{"compound": "InGaZnO4 (amorphous)", "system": "Zn atom (bonded to 4 O; 3.10 Å from the defect) at interstitial H (charge -1; as a hydroxyl; nearest metals Zn at 2.2 Å, Zn at 2.4 Å, In at 2.8 Å, Ga at 2.9 Å and Zn at 3.1 Å)", "method": "DFT (r2SCAN)", "remark": "not checked against measurements; a learned potential made the glass; metals trap two of the electrons, and in HSE06 such forms are almost never as stable as charge +1; includes a lasting rearrangement of the glass; without the cell's charged background, about 0.2 eV higher per unit of positive charge; with the core hole its sign may differ", "initial-state zinc 1s core-electron binding energy minus its mean value in the film without defects [eV]": 0.33, "defect-induced initial-state shift in the Zn 1s binding energy of the same atom [eV]": 0.12}